Computed values

We ran ωB97M-V//ωB97X-D3(BJ) on gaseous HfEt(NMe2)3 (name: tris(dimethylamido)(ethyl)hafnium) and found that its N 2p share of the orbital emptied by vertical ionization is 66 %, its H 1s share of the orbital emptied by vertical ionization is 18 %, its C 2p share of the orbital emptied by vertical ionization is 8 %, its Hf 5d share of the orbital emptied by vertical ionization is 6 % and its root-mean-square radius of the orbital emptied by vertical ionization is 1.8 Å.

We ran ωB97M-V//ωB97X-D3(BJ) on gaseous HfCl3(NH2) (name: amidotrichlorohafnium) and found that its N 2p share of the orbital emptied by vertical ionization is 78 %, its Cl 3p share of the orbital emptied by vertical ionization is 15 %, its Hf 5d share of the orbital emptied by vertical ionization is 6 % and its root-mean-square radius of the orbital emptied by vertical ionization is 1.6 Å.

We ran ωB97M-V//ωB97X-D3(BJ) on gaseous Mg(NH2)(NEt2) (name: amido(diethylamido)magnesium) and found that its N 2p share of the orbital emptied by vertical ionization is 76 %, its H 1s share of the orbital emptied by vertical ionization is 18 % and its root-mean-square radius of the orbital emptied by vertical ionization is 1.5 Å.

We ran ωB97M-V//ωB97X-D3(BJ) on gaseous Ga(NH2)3 (name: triamidogallium) and found that its N 2p share of the orbital emptied by vertical ionization is 98 % and its root-mean-square radius of the orbital emptied by vertical ionization is 1.9 Å.

When gaseous C2N2 (name: cyanogen) is calculated with ωB97M-V//ωB97X-D3(BJ), the N 2p share of the orbital emptied by vertical ionization is 64 %, the C 2p share of the orbital emptied by vertical ionization is 34 % and the root-mean-square radius of the orbital emptied by vertical ionization is 1.8 Å.

We ran ωB97M-V//ωB97X-D3(BJ) on gaseous GeCl3(NEtMe) (name: trichloro(ethylmethylamino)germane) and found that its N 2p share of the orbital emptied by vertical ionization is 68 %, its H 1s share of the orbital emptied by vertical ionization is 11 %, its C 2p share of the orbital emptied by vertical ionization is 10 %, its Cl 3p share of the orbital emptied by vertical ionization is 6 % and its root-mean-square radius of the orbital emptied by vertical ionization is 1.6 Å.

When gaseous Si2H5(NiPr2) (name: (diisopropylamino)disilane) is calculated with ωB97M-V//ωB97X-D3(BJ), the N 2p share of the orbital emptied by vertical ionization is 64 %, the C 2p share of the orbital emptied by vertical ionization is 12 %, the Si 3p share of the orbital emptied by vertical ionization is 9 %, the H 1s share of the orbital emptied by vertical ionization is 8 % and the root-mean-square radius of the orbital emptied by vertical ionization is 1.9 Å.

We ran ωB97M-V//ωB97X-D3(BJ) on gaseous tBuNHNH2 (name: tert-butylhydrazine) and found that its N 2p share of the orbital emptied by vertical ionization is 73 %, its C 2p share of the orbital emptied by vertical ionization is 13 %, its H 1s share of the orbital emptied by vertical ionization is 7 %, its N 2s share of the orbital emptied by vertical ionization is 5 % and its root-mean-square radius of the orbital emptied by vertical ionization is 1.5 Å.

We ran ωB97M-V//ωB97X-D3(BJ) on gaseous HfCp(NMe2)3 (name: (cyclopentadienyl)tris(dimethylamido)hafnium) and found that its N 2p share of the orbital emptied by vertical ionization is 71 %, its H 1s share of the orbital emptied by vertical ionization is 16 %, its C 2p share of the orbital emptied by vertical ionization is 8 % and its root-mean-square radius of the orbital emptied by vertical ionization is 2.1 Å.

When gaseous Ti(NMe2)4 (name: tetrakis(dimethylamido)titanium (TDMAT)) is calculated with ωB97M-V//ωB97X-D3(BJ), the N 2p share of the orbital emptied by vertical ionization is 74 %, the H 1s share of the orbital emptied by vertical ionization is 17 %, the Ti 3d share of the orbital emptied by vertical ionization is 4 % and the root-mean-square radius of the orbital emptied by vertical ionization is 2.2 Å.

We ran ωB97M-V//ωB97X-D3(BJ) on gaseous GeCl3(NC4H8) (name: trichloro(pyrrolidino)germane) and found that its N 2p share of the orbital emptied by vertical ionization is 68 %, its H 1s share of the orbital emptied by vertical ionization is 16 %, its C 2p share of the orbital emptied by vertical ionization is 6 %, its Cl 3p share of the orbital emptied by vertical ionization is 5 % and its root-mean-square radius of the orbital emptied by vertical ionization is 1.6 Å.

We ran ωB97M-V//ωB97X-D3(BJ) on gaseous GaMe(NMe2)2 (name: bis(dimethylamido)(methyl)gallium) and found that its N 2p share of the orbital emptied by vertical ionization is 77 %, its H 1s share of the orbital emptied by vertical ionization is 18 % and its root-mean-square radius of the orbital emptied by vertical ionization is 2.3 Å.